Simulation summary

Within derived from AMSET without the carriers' screening of phonons (r2SCAN's bands fitted to HSE06's, with spin-orbit coupling), and from the phonons' Boltzmann equation (r2SCAN+rVV10), SrLa<sub>2</sub>Se<sub>4</sub> in I-42d, tetragonal is found to have a figure of merit zT at 600 K and optimal electron doping, with κ<sub>l</sub> scaled from its 300 K value of 0.36.

Pd<sub>5</sub>GaP in P4/mmm, tetragonal was studied in r2SCAN, where its magnetic moment equals 0.0 μB/atom.